r2SCAN with HSE06 band edges predicts that Ag on Cd's site in CdSO4·H2O (space group P21/c) has an unpaired-spin count for q = 0 of 1 and an unpaired-spin count for q = -1 of 0.00.

r2SCAN with HSE06 band edges gives Cd on Si's site in beta-Si3N4 (space group P63/m) (remark: further charges may be stable) an unpaired-spin count for q = 0 of 2, an unpaired-spin count for q = -1 of 1 and an unpaired-spin count for q = -2 of 0.00.